DFT results

| Compound | Symmetry | System | Method | Calculated E_g (direct) [eV] | lab value |
|---|---|---|---|---|---|
| InGaO3 | R32 | (0001) biaxial strain, ε = +1% | DFT (PBEsol) | 1.714 | unstrained InGaO3 (β-Ga2O3 type, C2/m): band gap 3.3 eV (approximate) |